Computed values

Compound	Symmetry	Case	Method	Remark	Result
GaAlPSb	Pmm2	neutral P-on-Ga antisite, 32-atom cell, from the pure elements	GGA-PBE	doubtful: it includes the strain energy of another functional's geometry	energy of formation 1.7 eV
PdCoSi2 (001) surface	No. 4	13.8 Å film	GGA-PBE	-	density of states at the Fermi energy 0.398 states/eV per atom